c-Zr3N4 (I-43d), +2% biaxial strain in the (001) plane, other dimensions held by Hartree-Fock -> calculated lowest direct bandgap 8.700 eV; vs measured: unstrained Zr3N4 (cubic Th3P4 type, I-43d): band gap 1.6 eV (direct; spectroscopy combined with theory, soft X-ray spectroscopy)
tetragonal ZnSc₂ZrN₄ (I4̄, #82) by PBEsol+U -> calculated lowest direct bandgap 2.694 eV
cubic BeCuP (F4̄3m, #216) by evGW0@r2SCAN -> calculated lowest direct bandgap 2.006 eV
monoclinic ordered In₀.₂₅Ga₀.₂₅Al₀.₅Sb₀.₅As₀.₅ (Cm, #8) by GLLB-SC -> calculated lowest direct bandgap 0.566 eV
orthorhombic Na₃TaS₂Se₂ (Fmm2, #42) by vdW-DF2 -> calculated lowest direct bandgap 1.759 eV
CdHg4Te5 (Imm2) by r2SCAN0 -> calculated lowest direct bandgap 0.894 eV; vs measured: Hg0.8Cd0.2Te (alloy, F-43m): band gap 0.16 eV (298 K, optical absorption)
rhombohedral ZrSn₃S₆Se₂ (R3̄m, #166) by HSE -> calculated lowest direct bandgap 1.421 eV
orthorhombic ordered Si₀.₃₇₅Ge₀.₆₂₅ (Pmm2, #25) by GGA-PBEsol -> calculated lowest direct bandgap 0.525 eV
monoclinic SnCl₃ (C2/m, #12), at 2 GPa by HSE06+D3 (remark: doubtful: the cells may differ in a second way, such as a distortion that only some of them made, so their differences needn't come from the stated change) -> calculated lowest direct bandgap 3.750 eV
monoclinic Na₄AuBr₂Cl (P2/m, #10) by r²SCAN -> calculated lowest direct bandgap 2.841 eV
tetragonal AgCuZnSiSe₄ (I4̄, #82), -1% biaxial strain in the (100) plane by HSE12 -> calculated lowest direct bandgap 1.797 eV, strain energy per atom 1.019 meV/atom, average in-plane stress (tensile positive) -0.719 GPa
rhombohedral Be₃Cd₅S₈ (R3m, #160) by HSE -> calculated lowest direct bandgap 2.643 eV